According to r²SCAN, for the best-conducting or the mean polarisation, CaCuIn₂ (No. 63) (remark: above a zero of ε1 at 1.25 eV that is too damped to count) has a lowest plasmon resonance energy (max-conductivity or avg. polarization) of 11.79 eV.

According to AMSET without the carriers' screening of phonons (r²SCAN's bands fitted to HSE06's, with spin-orbit coupling), Mg3V2O8 (Cmce) has a polar optical phonon (POP) fraction of intrinsic electron scattering at 900 K of 99 %, an AMSET peak σS² along the most favourable axis divided by σS² along the least favourable axis at equal n-type doping and 900 K of 3.5, an AMSET-calculated best-axis power factor (PF) at 900 K, maximized over electron concentration of 1.0 μW/(cm K²), an electrical conductivity σ calculated with AMSET for 10¹⁹ cm⁻³ electron doping at 900 K of 0.00 S/cm and an electron mobility at n = 10¹⁹ cm⁻³ and 900 K (AMSET) of 0.0 cm2/V·s.

At the AMSET without the carriers' screening of phonons (r²SCAN's bands fitted to HSE06's, with spin-orbit coupling) level, NaGaS₂ (No. 122) shows a polar optical phonon (POP) fraction of intrinsic hole scattering at 600 K of 86 %, an AMSET peak σS² along the most favorable axis divided by σS² along the least favorable axis at equal p-type doping and 600 K of 1.1, a maximum p-type power factor along the best axis at 600 K from AMSET of 1.7 μW/(cm K²), an AMSET electrical conductivity at 600 K for a hole concentration of 10¹⁹ cm⁻³ of 5 S/cm and a μh (p = 10¹⁹ cm⁻³, 600 K, AMSET) of 3 cm2/V·s.

At the r²SCAN+U+rVV10 level, CsBiMnCl₆ (No. 149) shows a modulus of rigidity (G) of 5 GPa and a modulus of elasticity of 14 GPa.

According to HSE06 hybrid DFT, BeAu2SiTe4 (I-4) has a calculated bandgap of 1.0 eV.

According to r²SCAN+rVV10, the (1 0 0) surface of Na₃HgBi (No. 11) has a surface energy per unit area of 0.4 J m⁻².

At the r²SCAN+rVV10 level, the (0 0 1) surface of Sc₃Te₂Se₂ (No. 12) shows a WF of 4.4 eV.

According to r²SCAN+rVV10, Zn₂SiSe₄ (No. 121) has a calculated density of 4.79 g/cm^3, a ΔE vs. competing phases of 5 meV/atom and an atomisation energy per atom of 3.40 eV/atom.